Calculated properties

- surface reaction H2(ads) + F(ads) → HF(ads) + H(ads) on Ir(111) bearing 7.8 preadsorbed F per nm², 1.03 nm² cell: harmonic transition-state theory on RPBE//rev-vdW-DF2 (remark: an adsorbed state may be short-lived; may be too fast, as any rise to the separated fragments isn't counted) log10 k_fwd (s⁻¹ per site, unit coverages) at 200 °C 11.2, log10 k_fwd (s⁻¹ per site, unit coverages) at 300 °C 11.4, log10 k_fwd (s⁻¹ per site, unit coverages) at 400 °C 11.6
- gaseous Sn(OAc)2, name: bis(acetato)tin: binary-encounter-Bethe (BEB) theory on Hartree-Fock orbitals with an ωB97M-V threshold (remark: not checked against measurements) ⟨σ_ion v⟩ for Maxwellian electrons at kT_e = 2 eV 2.9e-16 m³/s, ⟨σ_ion v⟩ for Maxwellian electrons at kT_e = 3 eV 2.4e-15 m³/s, ⟨σ_ion v⟩ for Maxwellian electrons at kT_e = 5 eV 1.7e-14 m³/s, ⟨σ_ion v⟩ for Maxwellian electrons at kT_e = 10 eV 9.8e-14 m³/s
- calcium monosilicide (CaSi) (Cmcm, #63), 0.2 at.% excess Ca: r²SCAN + transition-state theory with r²SCAN vibrations (remark: this method missed its lab check on diffusion in compounds; a lower path may exist; uses lower magnetic states in which it wasn't relaxed) Arrhenius activation energy of the b-axis net-transport diffusion coefficient (not the tracer one) of Si at 300 °C 2.62 eV, log₁₀ of the b-axis Si diffusivity for net mass transport (not the tracer diffusivity) in cm²/s at 100 °C -40.8, log₁₀ of the b-axis Si diffusivity for net mass transport (not the tracer diffusivity) in cm²/s at 300 °C -27.6, log₁₀ of the b-axis Si diffusivity for net mass transport (not the tracer diffusivity) in cm²/s at 400 °C -24.3, D_0,b(Si), net-transport diffusion coefficient, not tracer 2e-05 cm²/s, activation volume for net-transport (non-tracer) diffusion of Si along the b axis 0.41 atomic volumes
- a free-standing (101) film of 8 cation layers cut from polar orthorhombic (Pca21) HfO2, polar axis c, with 1 × (F⁻ added on the positive face and H⁺ added on the negative face) per 36 Å² cell: r²SCAN+rVV10 (remark: not checked against measurements) average nearest-neighbour bond length in cation plane 7 starting from the polarisation's positive face 2.124 Å, average nearest-neighbour bond length in cation plane 8 starting from the polarisation's positive face 2.065 Å
- dissociative attachment process e + SiHF2I → I⁻ + SiHF2 in the gas phase: ωB97M-V//ωB97X-D3(BJ) (remark: not checked against measurements) thermochemical reaction threshold ΔE(0 K) 0.41 eV
- bare W(110) vs. amorphous Si3N4, NH2 and NH densities 4.3 and 4.3 nm⁻², initial uptake of bis(cyclopentadienyl)dimethylhafnium after the inhibitor aniline (100 Pa; a layer with a one-molecule gap in each cell wherever it stays), precursor at 10 Pa: transition-state theory on rev-vdW-DF2//r²SCAN+rVV10 (no better than guessing on published processes) (remark: this method missed its lab check on sticking probabilities; first steps on ideal surfaces, not a film's selectivity; one patch of a glass that a learned potential made; the limits are for a further step that takes 1 s or no time; the slab has a lower form; this approach missed its lab check on selectivity; uptake on W(110) is rough) lower limit of log10 of the uptake-rate ratio W(110)/Si3N4 at 150 °C 2.1, lower limit of log10 of the uptake-rate ratio W(110)/Si3N4 at 250 °C -0.9, lower limit of log10 of the uptake-rate ratio W(110)/Si3N4 at 350 °C -2.9, upper end of the range of log10(rate on W(110) / rate on Si3N4) for uptake at 150 °C 9.5, upper end of the range of log10(rate on W(110) / rate on Si3N4) for uptake at 250 °C 9.0, upper end of the range of log10(rate on W(110) / rate on Si3N4) for uptake at 350 °C 8.7
- gaseous Rh(hfac), name: (hexafluoroacetylacetonato)rhodium: binary-encounter-Bethe (BEB) theory on Hartree-Fock orbitals with an ωB97M-V threshold (remark: not checked against measurements; Hartree-Fock's electronic state may differ from DFT's; a ground state's spin is unsure) 10 eV total electron ionisation (EI) cross-section 0.0956 Å², 12 eV total electron ionisation (EI) cross-section 0.484 Å², 15 eV total electron ionisation (EI) cross-section 1.56 Å², 20 eV total electron ionisation (EI) cross-section 4.07 Å², 30 eV total electron ionisation (EI) cross-section 9.98 Å², 50 eV total electron ionisation (EI) cross-section 16.6 Å²
- an As dangling bond (backed by one Al, one Ga and one In) near the interface of Al2O3 on As-terminated In0.5Ga0.5As(001), 1.1 Å into the In0.5Ga0.5As from interface 1, the upper As-terminated (001) face of In0.5Ga0.5As against Al2O3, total charge +1, reaction: As-H + H on an anion → bare As + H2: r²SCAN + harmonic transition-state theory (remark: one path at one site in one model; the bonds that change differ from those named; only H's modes are counted; no tunnelling; not checked against measurements) forward H/D kinetic isotope effect at 125 °C 3.0, forward H/D kinetic isotope effect at 400 °C 2.0, reverse-rate isotope ratio, H over D, at T = 125 °C 2.7, reverse-rate isotope ratio, H over D, at T = 400 °C 2.3
- silicon (Si), complex of germanium at a substitutional site and an iron interstitial (Ge_Si–Fe_i), charge +1, spin 3/2, about Cs symmetry, nucleus: Si with 3 Si at 2.35 Å and 1 Ge at 2.39 Å, 4.62 Å from the atom with the most spin: PBEsol on HSE06 geometries spin-up minus spin-down electron count in the atom's Voronoi cell 0.010 electrons
- dissociation of [TaF(OH)5]⁻ into [TaOF(OH)4]²⁻ and H⁺ in water: r²SCAN-D4/SMD//B3LYP-D4 with 12 explicit outer waters (remark: the same calculation in ωB97M-V/SMD missed its lab check; the method's mean absolute error on like measurements is 2.6 log units) dissociation constant (pKa, 25 °C) 4.8
- amorphous In-Ga-Zn oxide (In:Ga:Zn = 1:4:1), O atom (neighbours Zn at 1.97 Å (which has 4 O), Zn at 2.00 Å (5 O), Ga at 2.03 Å (5 O), In at 2.35 Å (4 O); 3.25 Å from the defect) at an O vacancy holding one H (charge 0; as H on metal; the missing O was bonded to 1 In, 1 Ga and 1 Zn; nearest metals Ga at 1.7 Å, In at 1.8 Å, Zn at 2.1 Å, Ga at 3.5 Å and Zn at 3.6 Å): LAK on r²SCAN geometries (remark: a learned potential made the glass; it may ionize in a larger cell; this form is never the stable one in HSE06) l = 0 component of the spin population in the atom's PAW augmentation sphere 0.007 electrons, p-electron spin moment of the atom within its PAW sphere 0.049 electrons
- Ir_5 on clean ZrN(100), lowest flat-lying form: r²SCAN+rVV10 (remark: the flat form isn't level) minimum Ir–Ir distance within the cluster 2.49 Å, minimum distance to surface N atoms 1.96 Å, Q_Bader of the cluster -3.19 e, μ_spin(cluster), Hirshfeld 0.0 μB, E_adh (vs. isolated cluster at its as-adsorbed geometry, positive if bound) 16.78 eV